Computed values

According to r2SCAN+rVV10, CF3COOH adsorbed on bare cubic TaN(100), distorted (coverage 0.65 per nm², intact) (remark: the thin slab distorts; the surface is metastable, as it has a lower form) has a d_min(O_ads-Ta_surf) of 2.03 angstrom, a d_min(C_ads-Ta_surf) of 2.27 angstrom, a largest Δd(C-O) on adsorption of 0.201 angstrom, a largest change in d(C–C) from the free to the adsorbed molecule of -0.028 angstrom and a largest Δd(C-F) on adsorption of 0.019 angstrom.